As substituting for Al in monoclinic Al₇ScN₈ (Cm) (ordered-alloy cell, site 2a, N coordination number 4, mean interatomic distance to these N atoms 1.91 Å) was studied in r²SCAN, where its unpaired electrons (charge +2) equals 0.0, its unpaired electrons (charge 0) equals 0.0, its unpaired electrons (charge -2) equals 0.0, its unpaired electrons (charge -3) equals 1, its unpaired electrons (charge -4) equals 0.0 and its local moment on the As atom (charge -3, in its PAW sphere) equals 0.30 μB.